Simulation summary

With HSE, we obtain for the (100) surface of Pb4SnSSe4 (C2/m) (12.3 Å film) an electron affinity (EA) of 3.68 eV.
With LAK, we obtain for a 2D form of MgS2C2O6F6 (R-3) (2-layer stack) an electron affinity (EA) of 0.89 eV.
With GGA-PBEsol, we obtain for the (001) facet of Cs2HgF4 (I4/mmm) (film thickness 7.1 Å) an electron affinity (EA) of 2.65 eV.
With r²SCAN, we obtain for the (010) facet of CdGaNO (Pca2_1) (film thickness 13.8 Å) an electron affinity (EA) of 3.98 eV.
Calculations on the (111) facet of K2Pt (Fm-3m) (film thickness 8.6 Å) with vdW-DF3-opt1 yield an electron affinity (EA) of 1.84 eV.
Calculations on the (010) facet of Na2CN2 (C2/m) (film thickness 14.8 Å) with HISS yield an electron affinity (EA) of 1.04 eV.
Calculations on a 2D form of TiS2I2 (P-1) (2-layer stack) with DFT-LDA yield an electron affinity (EA) of 5.29 eV.
With HSE, we obtain for the (001) facet of NaAsS2 (C2/c) (film thickness 5.5 Å) an electron affinity (EA) of 3.69 eV.
Calculations on the (100) facet of Cu2SiS3 (Cmc2_1) (film thickness 16.2 Å) with mBEEF yield an electron affinity (EA) of 3.48 eV.
With HISS, we obtain for a neutral Br vacancy in a sheet of Cu2SnBr6 (36-atom cell) an electron affinity (EA) of 5.60 eV.
Calculations on the (001) surface of Ba3SiO (Pnma) (3.7 Å film) with GGA-PBEsol yield an electron affinity (EA) of 2.05 eV.
With TASK, we obtain for the (10-10) facet of RbAgF2 (R-3m) (film thickness 7.1 Å) an electron affinity (EA) of 1.82 eV.
With r2SCAN+D4, we obtain for the (010) facet of MgZn4Se4Te (Imm2) (film thickness 8.2 Å) an electron affinity (EA) of 3.57 eV.
Calculations on the (11-20) facet of Cd2Zn2S3Te (R3m) (film thickness 8.1 Å) with N12-SX yield an electron affinity (EA) of 3.35 eV.
With GGA-PBEsol, we obtain for the (110) surface of Mg2Sc2MnS6 (C2/m) (5.2 Å film) an electron affinity (EA) of 4.05 eV.
Calculations on the (11-20) facet of Cd2Zn3S2Te3 (R3m) (film thickness 4.2 Å) with HISS yield an electron affinity (EA) of 2.98 eV.
With GGA-PBEsol, we obtain for the (110) facet of Pb2Ti3O8 (C2/m) (film thickness 16.0 Å) an electron affinity (EA) of 3.28 eV.
Calculations on a 2D form of Hf2ZrS4Se2 (C2) (1L) with HSEsol yield an electron affinity (EA) of 5.03 eV.
Calculations on a 2D form of N2SI2 (P2_1/c) (1L) with rev-vdW-DF2 yield an electron affinity (EA) of 4.12 eV.
With GGA-PBEsol, we obtain for the (110) surface of Cs2NaTiCl6 (Fm-3m) (7.3 Å film) an electron affinity (EA) of 3.72 eV.
With SCAN+rVV10, we obtain for the (100) surface of In2AlAs2Sb (I-4m2) (8.6 Å film) an electron affinity (EA) of 3.96 eV.
Calculations on the (010) facet of SrZrSe3 (Pnma) (film thickness 3.9 Å) with GGA-PBEsol yield an electron affinity (EA) of 4.62 eV.
Calculations on the (11-20) facet of GaAlAsSb (R3m) (film thickness 8.4 Å) with HSE yield an electron affinity (EA) of 3.86 eV.
With HSE, we obtain for the (010) facet of CdZn4S3Te2 (Imm2) (film thickness 6.1 Å) an electron affinity (EA) of 3.56 eV.